Zn4RbP2As (P4/mmm, No. 123) was studied in PBEsol+SOC, where its energy of formation equals -0.27 eV/atom.
Within r2SCAN+rVV10+SOC, InTl3P2Sb2 (C2, No. 5) is found to have an energy of formation of 0.05 eV/atom.
Within r2SCAN meta-GGA, BiLaBa2O6 (Fm-3m, No. 225) is found to have an energy of formation of -2.57 eV/atom.
Within optB88-vdW, ScBrI2 (P21/m) (remark: doubtful: it includes the strain energy of another functional's geometry) is found to have an energy of formation of -1.69 eV/atom.
Within SOGGA, Zn2MgS2Se (I-4m2, No. 119) is found to have an energy of formation of -0.90 eV/atom.
Within RPA@r2SCAN, AuPtRhZr (Pmmm, No. 47) is found to have an energy of formation of -0.81 eV/atom.
K5H4F (C2/m, No. 12) was studied in HSE06 hybrid DFT, where its energy of formation equals -0.73 eV/atom.
AgSr2P (R-3m, No. 166) was studied in r2SCAN meta-GGA, where its energy of formation equals -0.77 eV/atom.
Within DFT-LDA, Ni3Ir3Ge2Si (P-62m, No. 189) (remark: doubtful: it includes the strain energy of another functional's geometry) is found to have an energy of formation of -0.32 eV/atom.
Within r2SCAN+D3(BJ), CdZnCa4As4 (Cm, No. 8) (remark: doubtful: it includes the strain energy of another functional's geometry) is found to have an energy of formation of -1.15 eV/atom.
Within r2SCAN+rVV10, TaMn4Pt (F-43m) is found to have an energy of formation of 0.03 eV/atom.
Mo5Ta3 (Amm2, No. 38) was studied in PET-OMat-S (machine-learned potential), where its energy of formation equals -0.12 eV/atom.